O interstitial defect near the interface between SiO₂ and the underlying Si₃N₄, 5.5 Å into the amorphous SiO2 from interface 1, bonded to 2 Si at charge 0, bonded to 2 Si at charge -2 / HISS (remark: one site in one model; a metastable level in HSE06; not converged with the cell's size; its depth differs with its charge; the same calculation in HSE06 missed its lab check) / (-1/-2) charge transition level above the a-Si₃N₄ VBM: 2.30 eV